Within GGA-PBEsol, Au<sub>3</sub>NbSe<sub>2</sub>Te<sub>2</sub> (#35) (remark: doubtful) is found to have an ε<sub>s</sub> of 11.

Within GGA-PBEsol, CaMgSi (#216) (remark: doubtful) is found to have an ε<sub>s</sub> of 17.

LiNbSeO6 (R3) was studied in GGA-PBEsol, where its ε<sub>s</sub> equals 41.

Zn<sub>2</sub>PtO<sub>4</sub> (#65) was studied in r2SCAN+D3(BJ), where its ε<sub>s</sub> equals 13.

Sc<sub>2</sub>Hf<sub>2</sub>O<sub>5</sub>Se<sub>2</sub> (#139) was studied in r²SCAN, where its ε<sub>s</sub> equals 26.

K2InBiI4Br2 (P1) was studied in GGA-PBEsol (remark: doubtful), where its ε<sub>s</sub> equals 17.

CsAlSeS (#40) (uniaxial [001] strain of +1%, laterally clamped) was studied in r²SCAN, where its ε<sub>s</sub> equals 7.

YGaF6 (Fm-3m) (-2% biaxial strain in the (001) plane) was studied in r²SCAN, where its ε<sub>s</sub> equals 6.

Within GGA-PBEsol, CsTl2I3 (P-3m1) is found to have an ε<sub>s</sub> of 12.

Within r²SCAN, Ba<sub>2</sub>Mg<sub>2</sub>SeS<sub>3</sub> (#25) (ε_[001] = +1%, uniaxial) is found to have an ε<sub>s</sub> of 13.

Within r²SCAN, NaICl<sub>2</sub> (#194) is found to have an ε<sub>s</sub> of 7.

NaAlS2 (P-3m1) was studied in GGA-PBEsol, where its ε<sub>s</sub> equals 11.